Relaxed structures from a DFT study of interstitial C near the interface of SiO2 on the polar faces of 4H-SiC (model 3)

They can include metastable forms and reference structures, such as a clean host or a free molecule. Learned potentials proposed many of the starting structures, and made any amorphous part.

A periodic cell (C92H8O62Si119, charge -1, net moment 1 μB), relaxed in r2SCAN:
281
Lattice="11.0972 0 0 -0.4268 11.089 0 -0.2774 0.1456 26.3739" pbc="T T T"
C 4.109 4.471 0.617
C 3.297 7.463 0.6
C 0.027 0.013 0.711
C 7.917 0.636 0.69
C 4.988 1.479 0.72
C 10.099 2.956 0.714
C 7.119 3.706 0.665
C 1.945 2.155 0.766
C 1.141 5.18 0.75
C 9.289 5.923 0.795
C 6.307 6.676 0.805
C 0.341 8.126 0.811
C 5.494 9.582 0.841
C 8.521 8.918 0.852
C 2.401 10.376 0.856
Si 9.716 1.189 1.209
Si 3.695 2.724 1.245
Si 6.698 1.967 1.3
Si 0.698 3.454 1.333
Si 8.829 4.191 1.314
Si 5.837 4.939 1.315
Si 2.856 5.715 1.26
Si 4.175 10.838 1.336
Si -0.113 6.415 1.374
Si 8.024 7.154 1.369
Si 5.003 7.892 1.365
Si 2.035 8.618 1.379
Si 10.231 9.404 1.406
Si 7.159 10.085 1.481
Si 1.601 0.508 1.613
C 9.691 1.221 3.175
C 6.704 1.975 3.205
C 3.7 2.726 3.18
C 0.719 3.458 3.231
C 8.834 4.192 3.217
C 5.842 4.934 3.211
C 2.864 5.693 3.187
C 4.145 10.851 3.243
C -0.114 6.419 3.263
C 8.004 7.168 3.259
C 4.992 7.885 3.258
C 2.03 8.628 3.276
C 10.172 9.389 3.297
C 7.16 10.092 3.328
C 1.59 0.505 3.41
Si 8.416 2.462 3.831
Si 5.417 3.211 3.83
Si 2.433 3.964 3.831
Si 6.285 0.252 3.873
Si 3.317 1.013 3.9
Si 0.277 1.75 3.894
Si 10.542 4.696 3.864
Si 7.559 5.428 3.851
Si 4.561 6.165 3.857
Si 1.594 6.907 3.88
Si 9.713 7.659 3.892
Si 6.706 8.369 3.899
Si 3.727 9.125 3.891
Si 8.871 10.607 3.896
Si 0.756 9.848 3.954
C 8.415 2.472 5.741
C 5.42 3.217 5.736
C 2.435 3.965 5.742
C 6.28 0.257 5.767
C 3.302 1.012 5.789
C 0.292 1.751 5.786
C 10.548 4.704 5.764
C 7.556 5.434 5.752
C 4.562 6.171 5.755
C 1.589 6.915 5.779
C 9.7 7.66 5.788
C 6.701 8.38 5.786
C 3.719 9.135 5.786
C 0.743 9.866 5.833
C 8.855 10.612 5.789
Si 1.584 0.52 6.415
Si 9.691 1.25 6.398
Si 6.703 1.986 6.365
Si 3.716 2.74 6.381
Si 0.731 3.477 6.392
Si 8.841 4.204 6.369
Si 5.844 4.943 6.368
Si 2.862 5.683 6.392
Si -0.117 6.429 6.403
Si 7.99 7.158 6.393
Si 4.99 7.893 6.398
Si 2.019 8.634 6.428
Si 10.126 9.38 6.43
Si 7.138 10.11 6.391
Si 4.147 10.86 6.401
C 6.697 1.99 8.25
C 1.576 0.526 8.312
C 9.691 1.251 8.276
C 3.707 2.744 8.266
C 0.734 3.482 8.287
C 8.848 4.216 8.255
C 5.84 4.953 8.256
C 2.856 5.693 8.285
C -0.116 6.443 8.297
C 7.992 7.168 8.277
C 4.983 7.9 8.285
C 2.008 8.644 8.319
C 10.121 9.388 8.322
C 7.133 10.109 8.28
C 4.136 10.863 8.284
Si 7.983 0.753 8.882
Si 4.978 1.51 8.887
Si 2.013 2.255 8.934
Si 10.12 2.974 8.895
Si 7.133 3.724 8.857
Si 4.127 4.461 8.906
Si 1.154 5.209 8.931
Si 9.276 5.947 8.905
Si 6.284 6.681 8.891
Si 3.279 7.408 8.943
Si 8.419 8.884 8.941
Si 5.418 9.628 8.903
Si 2.428 10.374 8.933
Si 10.535 11.118 8.949
Si 0.303 8.165 8.967
C 7.135 3.732 10.721
C 7.972 0.747 10.753
C 4.964 1.515 10.77
C 2.013 2.269 10.844
C 10.118 2.97 10.776
C 4.117 4.469 10.798
C 1.145 5.22 10.832
C 9.29 5.959 10.793
C 6.289 6.692 10.769
C 5.411 9.628 10.785
C 2.419 10.386 10.826
C 3.267 7.412 10.852
C 0.304 8.187 10.888
C 8.425 8.881 10.855
C 10.523 11.131 10.86
Si 6.691 2 11.303
Si 8.852 4.224 11.341
Si 5.845 4.963 11.329
Si 9.635 1.271 11.45
Si 0.707 3.497 11.436
Si 4.992 7.899 11.411
Si 7.123 10.115 11.405
Si 4.136 10.871 11.403
Si 1.571 0.541 11.459
Si 3.729 2.761 11.484
Si 2.841 5.682 11.495
Si -0.115 6.457 11.492
Si 7.993 7.136 11.463
Si 2.016 8.678 11.513
Si 10.116 9.417 11.541
C 6.682 1.983 13.112
C 5.825 4.973 13.144
C 8.876 4.241 13.166
C 1.566 0.582 13.341
C 0.674 3.512 13.315
C 4.993 7.872 13.281
C 7.104 10.096 13.274
C 4.147 10.873 13.278
C 9.578 1.287 13.373
C -0.092 6.479 13.414
C 7.994 7.097 13.392
C 2.044 8.714 13.446
C 3.758 2.774 13.458
C 2.833 5.667 13.451
C 10.118 9.451 13.505
Si 6.279 0.315 13.777
Si 3.323 1.02 13.925
Si 0.2 1.792 13.87
Si 8.248 2.639 13.887
Si 5.614 3.286 13.912
Si 10.48 4.755 13.93
Si 7.501 5.251 13.912
Si 4.601 6.13 13.88
Si 6.703 8.343 13.868
Si 9.682 7.674 14.046
Si 3.817 9.154 13.977
Si 8.734 10.652 14.027
Si 2.355 3.909 14.061
Si 1.626 6.99 14.064
Si 0.772 9.988 14.092
C 7.126 3.711 15.133
O 6.364 0.512 15.387
O 3.38 0.868 15.545
O 0.035 1.895 15.48
O 4.823 5.937 15.486
H 9.668 7.646 15.528
O 6.658 8.254 15.491
O 10.179 4.853 15.562
O 4.18 9.149 15.605
O 2.014 3.645 15.692
O 1.78 7.198 15.695
O 0.982 10.253 15.733
O 8.393 10.681 15.652
H 7.131 3.696 16.218
Si 0.967 2.671 16.548
Si 5.498 8.754 16.513
Si 7.034 11.109 16.471
Si 2.365 0.192 16.607
Si 4.697 6.042 17.088
Si 10.497 4.93 17.154
O 1.654 1.461 17.348
Si 1.88 6.772 17.261
O 6.247 9.949 17.304
O 7.772 1.248 17.421
O -0.017 3.47 17.549
O 3.165 5.84 17.507
O 0.587 5.912 17.527
O 5.147 7.543 17.511
O 5.564 4.896 17.78
O 2.725 10.587 17.806
O 9.34 5.568 18.093
O 1.878 7.885 18.429
Si 7.625 1.686 18.963
O 7.135 3.237 18.964
Si 5.807 4.12 19.183
O 10.559 7.778 19.415
Si 2.611 10.631 19.428
O 9.168 1.587 19.495
Si 9.628 6.435 19.473
O 4.501 3.251 19.575
Si 0.977 8.299 19.734
O 6.604 0.798 19.807
O 1.191 9.91 19.831
O 3.842 9.691 19.868
O 3.076 1.04 20.05
O 8.168 6.883 19.961
O 6.097 5.22 20.322
O 5.773 7.832 20.343
O 10.378 5.448 20.507
Si 3.894 2.277 20.74
Si 6.764 6.632 20.717
Si 4.86 9.034 20.936
Si 9.375 1.677 21.086
O 1.458 7.704 21.18
Si 6.437 0.729 21.544
O 10.112 3.035 21.482
O 5.818 10.16 21.498
O 5.074 1.673 21.629
O 10.288 0.464 21.682
O 7.892 1.631 21.721
O 2.91 3.191 21.687
Si 10.416 4.551 21.843
O 3.912 8.323 22.045
O 3.01 5.837 22.089
O 7.075 6.534 22.305
Si 2.619 7.406 22.29
O 0.77 4.583 22.529
Si 2.378 4.427 22.59
O 9.298 5.103 22.87
Si 9.697 11.128 23.226
O 6.504 0.575 23.27
O 8.918 9.718 23.282
Si 8.127 6.051 23.42
O 2.209 7.707 23.871
O 9.236 1.111 24.027
O 0.013 11.109 24.018
O 8.807 7.345 24.096
Si 7.611 1.26 24.193
O 2.726 4.288 24.186
O 7.548 2.861 24.394
Si 8.225 8.808 24.411
O 6.619 8.852 24.556
O 5.215 3.943 24.671
O 7.366 5.379 24.667
O 4.211 6.415 24.808
O 4.188 9.201 24.811
Si 3.94 4.827 25.12
Si 3.357 7.808 25.067
Si 6.748 3.981 25.18
Si 5.608 9.864 25.395
Si 0.854 0.385 25.528
C 7.156 0.367 25.691
O 1.381 1.957 25.715
O 1.763 10.528 25.797
O 8.741 9.3 25.86
H 4.714 1.603 25.995
H 9.85 3.146 25.989
H 0.811 5.327 26.024
H 9.037 6.109 26.078
H 6.047 6.847 26.085
H 0.068 8.285 26.088

A periodic cell (C92H8O62Si119), relaxed in r2SCAN:
281
Lattice="11.0972 0 0 -0.4268 11.089 0 -0.2774 0.1456 26.3739" pbc="T T T"
C 7.983 0.628 0.63
C 7.145 3.702 0.624
C 4.128 4.491 0.607
C 3.308 7.483 0.573
C 0.053 0.034 0.701
C 5.003 1.493 0.696
C 10.132 2.991 0.691
C 1.162 5.206 0.734
C 1.968 2.176 0.754
C 9.305 5.945 0.773
C 6.326 6.698 0.765
C 0.348 8.152 0.79
C 8.535 8.967 0.836
C 5.502 9.621 0.755
C 2.422 10.394 0.854
Si 9.779 1.24 1.21
Si 3.712 2.746 1.237
Si 2.875 5.738 1.25
Si 6.69 2.002 1.282
Si 0.728 3.483 1.323
Si 8.852 4.214 1.293
Si 5.856 4.959 1.29
Si 8.039 7.178 1.34
Si 5.015 7.919 1.317
Si 4.187 10.855 1.327
Si -0.097 6.436 1.36
Si 2.047 8.635 1.366
Si 10.251 9.429 1.406
Si 7.141 10.086 1.475
Si 1.627 0.531 1.612
C 9.715 1.239 3.156
C 6.732 1.977 3.17
C 3.721 2.739 3.164
C 0.741 3.475 3.217
C 8.853 4.208 3.193
C 5.866 4.949 3.183
C 2.883 5.711 3.171
C -0.098 6.436 3.245
C 8.021 7.19 3.23
C 5.011 7.908 3.218
C 4.164 10.866 3.227
C 2.044 8.642 3.26
C 10.187 9.405 3.285
C 7.167 10.113 3.309
C 1.609 0.521 3.403
Si 8.44 2.48 3.817
Si 5.436 3.229 3.81
Si 2.453 3.981 3.822
Si 7.58 5.446 3.832
Si 4.581 6.185 3.834
Si 6.297 0.264 3.869
Si 3.336 1.028 3.894
Si 0.301 1.767 3.889
Si 10.562 4.713 3.852
Si 1.61 6.921 3.871
Si 9.729 7.673 3.88
Si 6.719 8.383 3.882
Si 3.742 9.137 3.876
Si 0.773 9.862 3.948
Si 8.887 10.622 3.882
C 8.431 2.484 5.722
C 5.441 3.227 5.712
C 2.454 3.976 5.729
C 10.564 4.716 5.749
C 7.574 5.449 5.731
C 4.581 6.185 5.732
C 6.295 0.27 5.754
C 3.319 1.022 5.777
C 0.308 1.763 5.775
C 1.605 6.927 5.766
C 9.715 7.672 5.773
C 6.716 8.393 5.766
C 3.735 9.146 5.769
C 0.758 9.878 5.821
C 8.868 10.624 5.772
Si 1.6 0.531 6.409
Si 9.706 1.261 6.388
Si 6.72 1.998 6.356
Si 3.734 2.751 6.371
Si 0.748 3.49 6.384
Si 8.858 4.217 6.357
Si 5.862 4.957 6.352
Si 2.879 5.695 6.38
Si -0.102 6.441 6.394
Si 8.005 7.171 6.381
Si 5.006 7.905 6.387
Si 2.034 8.644 6.42
Si 10.14 9.391 6.421
Si 7.153 10.121 6.383
Si 4.162 10.87 6.394
C 6.712 1.998 8.238
C 8.861 4.224 8.241
C 5.854 4.961 8.239
C 1.591 0.534 8.302
C 9.704 1.259 8.264
C 3.724 2.752 8.253
C 0.749 3.491 8.275
C 2.871 5.702 8.271
C -0.102 6.452 8.285
C 8.005 7.177 8.264
C 4.998 7.908 8.272
C 2.022 8.652 8.308
C 10.134 9.397 8.312
C 7.147 10.117 8.268
C 4.151 10.87 8.274
Si 7.146 3.731 8.847
Si 7.997 0.76 8.876
Si 4.993 1.516 8.88
Si 2.028 2.263 8.926
Si 10.134 2.982 8.886
Si 4.142 4.468 8.896
Si 1.168 5.217 8.922
Si 9.289 5.955 8.895
Si 6.297 6.688 8.881
Si 3.293 7.416 8.935
Si 8.432 8.892 8.935
Si 5.433 9.634 8.898
Si 2.443 10.382 8.927
Si 10.548 11.125 8.942
Si 0.315 8.174 8.959
C 7.985 0.751 10.748
C 7.145 3.736 10.71
C 4.977 1.518 10.763
C 2.026 2.273 10.835
C 10.13 2.974 10.766
C 4.129 4.473 10.788
C 1.158 5.225 10.822
C 9.3 5.963 10.781
C 6.3 6.695 10.759
C 3.279 7.416 10.842
C 8.436 8.887 10.85
C 5.424 9.631 10.782
C 2.433 10.39 10.819
C 0.314 8.193 10.881
C 10.536 11.136 10.853
Si 6.703 2.003 11.3
Si 8.862 4.228 11.33
Si 5.857 4.967 11.322
Si 9.647 1.275 11.446
Si 0.72 3.501 11.427
Si 5.003 7.899 11.406
Si 7.135 10.12 11.408
Si 4.15 10.875 11.4
Si 1.584 0.545 11.453
Si 3.742 2.764 11.477
Si 2.853 5.686 11.487
Si -0.105 6.461 11.483
Si 8.005 7.14 11.456
Si 2.027 8.682 11.505
Si 10.126 9.423 11.538
C 6.693 1.983 13.11
C 5.836 4.973 13.138
C 8.883 4.242 13.153
C 1.579 0.583 13.335
C 0.685 3.512 13.306
C 5.003 7.867 13.279
C 7.113 10.098 13.284
C 4.16 10.873 13.279
C 9.589 1.289 13.373
C 2.843 5.668 13.444
C -0.084 6.478 13.406
C 8.004 7.099 13.383
C 2.053 8.715 13.436
C 3.769 2.774 13.453
C 10.124 9.455 13.508
Si 6.29 0.319 13.788
Si 3.335 1.018 13.925
Si 0.213 1.792 13.864
Si 8.259 2.641 13.881
Si 5.625 3.288 13.907
Si 10.487 4.751 13.915
Si 7.512 5.252 13.903
Si 4.609 6.123 13.882
Si 6.712 8.339 13.866
Si 9.691 7.674 14.04
Si 3.824 9.151 13.97
Si 8.741 10.659 14.04
Si 2.366 3.909 14.052
Si 1.632 6.991 14.053
Si 0.781 9.988 14.086
C 7.138 3.714 15.129
O 6.376 0.531 15.404
O 3.393 0.856 15.546
O 0.058 1.888 15.476
O 10.172 4.825 15.547
O 4.823 5.897 15.492
H 9.675 7.639 15.523
O 6.661 8.233 15.49
O 4.179 9.135 15.599
O 2.031 3.643 15.684
O 1.781 7.206 15.684
O 0.989 10.249 15.729
O 8.39 10.706 15.673
H 7.139 3.703 16.215
Si 0.992 2.665 16.539
Si 5.491 8.721 16.505
Si 7.021 11.093 16.495
Si 2.373 0.182 16.605
Si 10.489 4.904 17.135
Si 4.666 6.012 17.091
Si 1.854 6.766 17.245
O 1.675 1.459 17.348
O 6.228 9.918 17.304
O 7.717 1.17 17.544
O 0.007 3.462 17.544
O 3.128 5.822 17.496
O 0.542 5.931 17.496
O 5.13 7.512 17.504
O 5.491 4.866 17.844
O 2.71 10.565 17.818
O 9.32 5.496 18.092
O 1.854 7.86 18.435
O 7.029 3.186 19.035
Si 7.509 1.641 19.063
Si 5.725 4.104 19.252
O 10.527 7.71 19.424
Si 2.572 10.584 19.434
Si 9.617 6.351 19.472
O 9.01 1.575 19.687
O 4.446 3.218 19.69
Si 0.937 8.254 19.731
O 1.152 9.866 19.835
O 3.809 9.652 19.89
O 6.534 0.778 19.991
O 8.162 6.785 19.984
O 3.046 0.982 20.086
O 5.791 7.828 20.307
O 6.046 5.201 20.392
O 10.38 5.344 20.491
Si 6.748 6.613 20.732
Si 3.823 2.215 20.815
Si 4.806 8.946 20.937
O 1.4 7.663 21.186
Si 9.267 1.641 21.253
O 5.708 10.062 21.624
O 10.317 0.507 21.736
Si 6.272 0.603 21.686
O 9.799 3.067 21.682
O 4.966 1.599 21.766
O 2.824 3.098 21.761
Si 10.347 4.548 21.887
O 3.885 8.172 22.012
O 7.822 1.375 22.06
O 2.897 5.752 22.091
O 7.049 6.602 22.329
Si 2.552 7.329 22.286
O 0.691 4.446 22.576
Si 2.301 4.351 22.638
O 9.322 5.267 22.893
O 8.957 9.713 23.267
Si 9.759 11.112 23.265
Si 8.095 6.118 23.446
O 6.313 0.446 23.484
O 2.172 7.678 23.864
Si 7.641 1.261 24.029
O 0.079 11.09 24.021
O 9.284 1.066 24.1
O 2.688 4.273 24.227
O 8.747 7.383 24.202
O 7.501 2.85 24.291
Si 8.201 8.865 24.405
O 6.599 8.941 24.475
O 5.195 3.934 24.652
O 7.35 5.368 24.651
O 4.158 9.211 24.745
O 4.201 6.415 24.777
Si 3.344 7.81 25.035
Si 6.737 3.964 25.133
Si 3.93 4.832 25.111
Si 5.565 9.949 25.269
Si 0.897 0.399 25.529
C 7.287 0.458 25.693
O 1.408 1.973 25.704
O 8.647 9.451 25.844
O 1.801 10.545 25.795
H 4.714 1.62 25.97
H 9.891 3.168 25.967
H 0.831 5.349 26.008
H 6.065 6.861 26.045
H 9.06 6.126 26.056
H 0.076 8.311 26.066

A periodic cell (C92H8O62Si119, charge +2), relaxed in HSE06:
281
Lattice="11.0972 0 0 -0.4268 11.089 0 -0.2774 0.1456 26.3739" pbc="T T T"
C 10.167 3.125 0.45
C 7.986 0.792 0.528
Si 9.805 1.302 0.536
C 0.081 0.029 0.605
C 7.131 3.77 0.635
C 4.119 4.501 0.593
C 3.277 7.494 0.576
C 5.031 1.532 0.694
C 1.975 2.186 0.707
C 1.165 5.241 0.732
C 6.315 6.72 0.746
C 5.513 9.663 0.651
C 9.301 5.988 0.775
C 0.339 8.182 0.787
C 8.516 8.991 0.789
C 2.428 10.414 0.819
Si 3.724 2.765 1.226
Si 8.845 4.254 1.245
Si 6.741 2.046 1.264
Si 0.741 3.508 1.262
Si 5.844 4.991 1.278
Si 2.877 5.754 1.255
Si 8.027 7.215 1.331
Si 5.012 7.951 1.278
Si 7.184 10.193 1.319
Si 4.2 10.891 1.278
Si -0.099 6.465 1.359
Si 2.038 8.661 1.367
Si 10.227 9.452 1.369
Si 1.625 0.561 1.57
C 9.774 1.366 2.342
C 6.734 2.02 3.175
C 3.721 2.762 3.151
C 0.742 3.493 3.187
C 8.867 4.23 3.171
C 5.863 4.982 3.173
C 2.889 5.74 3.165
C -0.09 6.456 3.24
C 8.022 7.226 3.216
C 5.009 7.948 3.179
C 7.174 10.175 3.215
C 4.181 10.889 3.189
C 2.041 8.674 3.252
C 10.184 9.436 3.265
C 1.616 0.539 3.376
C 9.73 1.245 3.581
Si 5.423 3.267 3.81
Si 2.473 4.02 3.814
Si 7.573 5.492 3.819
Si 4.588 6.221 3.823
Si 6.711 8.424 3.84
Si 6.302 0.298 3.855
Si 3.365 1.045 3.876
Si 8.302 2.644 3.932
Si 10.572 4.74 3.856
Si 1.618 6.949 3.87
Si 9.736 7.68 3.874
Si 3.747 9.169 3.86
Si 0.499 1.848 4.008
Si 0.778 9.882 3.952
Si 8.836 10.467 3.988
C 6.308 0.293 5.738
C 5.444 3.254 5.704
C 2.462 4.002 5.714
C 10.577 4.736 5.743
C 7.586 5.475 5.713
C 4.593 6.216 5.714
C 6.723 8.429 5.729
C 3.744 9.172 5.747
C 3.332 1.042 5.757
C 0.346 1.794 5.827
C 8.427 2.526 5.769
C 1.617 6.952 5.754
C 9.728 7.695 5.758
C 0.764 9.903 5.816
C 8.866 10.619 5.816
Si 5.869 4.986 6.347
Si 1.635 0.537 6.438
Si 9.717 1.281 6.411
Si 6.702 2.018 6.376
Si 3.741 2.774 6.368
Si 0.771 3.538 6.415
Si 8.872 4.268 6.381
Si 2.895 5.724 6.375
Si -0.085 6.466 6.393
Si 8.012 7.202 6.368
Si 5.015 7.933 6.374
Si 2.05 8.666 6.418
Si 10.164 9.394 6.448
Si 7.137 10.136 6.405
Si 4.173 10.888 6.389
C 6.721 2.017 8.236
C 3.736 2.771 8.239
C 8.877 4.252 8.24
C 5.868 4.984 8.222
C 8.019 7.202 8.241
C 1.612 0.551 8.307
C 9.72 1.279 8.26
C 0.768 3.517 8.28
C 2.888 5.723 8.256
C -0.084 6.475 8.272
C 5.014 7.932 8.251
C 2.041 8.673 8.295
C 10.153 9.414 8.314
C 7.155 10.136 8.268
C 4.166 10.89 8.259
Si 7.157 3.755 8.84
Si 10.995 0.054 8.948
Si 8.008 0.779 8.875
Si 5.001 1.534 8.881
Si 2.048 2.284 8.931
Si 10.151 3.006 8.887
Si 4.157 4.488 8.889
Si 1.188 5.244 8.924
Si 9.306 5.984 8.889
Si 6.312 6.711 8.869
Si 3.312 7.435 8.928
Si 8.447 8.91 8.934
Si 5.442 9.653 8.896
Si 2.465 10.396 8.931
Si 0.339 8.191 8.961
C 8.006 0.768 10.732
C 7.164 3.755 10.691
C 6.321 6.715 10.736
C -0.112 0.066 10.841
C 4.994 1.534 10.751
C 2.049 2.29 10.825
C 10.151 2.992 10.751
C 4.147 4.488 10.772
C 1.18 5.244 10.809
C 9.322 5.985 10.761
C 3.301 7.432 10.826
C 8.458 8.902 10.832
C 5.443 9.648 10.768
C 2.458 10.405 10.811
C 0.342 8.21 10.866
Si 6.723 2.022 11.282
Si 8.882 4.248 11.309
Si 5.876 4.986 11.303
Si 1.61 0.561 11.444
Si 9.668 1.294 11.435
Si 0.742 3.518 11.415
Si 8.025 7.156 11.441
Si 5.026 7.916 11.393
Si 7.156 10.136 11.391
Si 4.174 10.891 11.398
Si 3.764 2.781 11.476
Si 2.876 5.703 11.48
Si -0.083 6.479 11.471
Si 2.055 8.697 11.5
Si 10.152 9.437 11.523
C 6.717 2 13.084
C 8.909 4.258 13.122
C 5.858 4.991 13.111
C 1.609 0.596 13.317
C 9.611 1.306 13.349
C 0.71 3.525 13.285
C 5.03 7.882 13.257
C 7.143 10.111 13.255
C 4.194 10.887 13.272
C 3.799 2.787 13.443
C 2.866 5.681 13.428
C -0.059 6.493 13.378
C 8.03 7.108 13.356
C 2.086 8.728 13.424
C 10.158 9.465 13.47
Si 6.329 0.336 13.769
Si 0.241 1.803 13.839
Si 6.743 8.352 13.839
Si 3.364 1.029 13.918
Si 8.283 2.66 13.852
Si 5.652 3.306 13.881
Si 10.514 4.765 13.885
Si 7.538 5.266 13.871
Si 4.634 6.141 13.861
Si 2.39 3.919 14.038
Si 1.653 7.003 14.035
Si 9.716 7.687 14.011
Si 3.861 9.164 13.962
Si 8.78 10.664 13.995
Si 0.811 10 14.066
C 7.164 3.735 15.09
O 6.461 0.559 15.379
O 0.09 1.879 15.446
O 3.423 0.846 15.535
O 10.202 4.835 15.508
O 4.853 5.93 15.466
H 9.697 7.66 15.492
O 6.711 8.246 15.458
O 4.239 9.142 15.585
O 8.463 10.673 15.622
O 2.049 3.642 15.661
O 1.771 7.208 15.665
O 1.013 10.256 15.704
H 7.167 3.731 16.175
Si 7.117 11.094 16.444
Si 1.013 2.659 16.513
Si 5.557 8.737 16.484
Si 2.394 0.178 16.59
Si 10.509 4.891 17.094
Si 4.703 6.043 17.063
Si 1.857 6.768 17.222
O 1.704 1.459 17.325
O 6.306 9.943 17.264
O 7.918 1.19 17.453
O 0.007 3.443 17.502
O 0.577 5.891 17.484
O 3.168 5.884 17.476
O 5.215 7.524 17.491
O 5.492 4.853 17.791
O 2.709 10.541 17.811
O 9.319 5.492 18.017
O 1.82 7.858 18.414
Si 7.597 1.658 18.939
O 7.021 3.161 18.987
Si 5.717 4.091 19.192
Si 9.614 6.282 19.427
O 10.5 7.654 19.417
Si 2.566 10.535 19.421
O 4.461 3.171 19.633
O 6.54 0.666 19.677
Si 0.898 8.226 19.705
O 8.987 1.606 19.772
O 1.144 9.834 19.833
O 3.814 9.616 19.916
O 8.165 6.7 19.981
O 3.057 0.936 20.07
O 5.995 5.201 20.332
O 10.389 5.191 20.362
O 5.851 7.853 20.496
Si 3.849 2.172 20.758
Si 6.766 6.552 20.754
Si 4.759 8.924 21.021
O 1.343 7.63 21.161
Si 6.277 0.579 21.279
Si 9.033 1.7 21.369
O 5.036 1.531 21.661
O 5.577 10.14 21.736
O 2.938 3.039 21.772
O 9.377 3.196 21.82
Si 10.343 4.485 21.804
O 10.13 0.706 22.014
O 7.608 1.193 21.988
O 3.8 8.125 22.044
O 2.767 5.696 22.093
O 7.123 6.395 22.337
Si 2.452 7.275 22.275
O 0.681 4.106 22.416
Si 2.278 4.244 22.603
O 9.656 5.528 22.814
O 8.748 9.679 23.268
Si 8.258 6.008 23.396
Si 9.521 11.087 23.43
O 2.009 7.589 23.853
O -0.09 11.042 24.066
O 2.67 4.197 24.204
O 8.683 7.292 24.271
Si 8.078 8.747 24.403
O 9.047 0.837 24.524
O 7.728 4.967 24.497
O 6.476 8.64 24.534
O 7.138 2.465 24.57
O 5.243 4.107 24.598
O 5.884 11.106 24.562
O 3.963 9.091 24.673
O 4.078 6.398 24.764
Si 7.497 0.999 25.048
Si 3.162 7.719 25.024
Si 6.735 3.898 25.142
Si 3.888 4.817 25.084
Si 5.374 9.673 25.154
Si 0.951 0.361 25.478
O 1.442 1.939 25.683
H 9.991 3.625 25.789
O 8.57 9.416 25.787
O 1.84 10.517 25.764
H 4.75 1.658 25.969
H 0.841 5.398 26.007
H 6.058 6.867 26.025
H 9.055 6.172 26.059
H 0.062 8.331 26.064
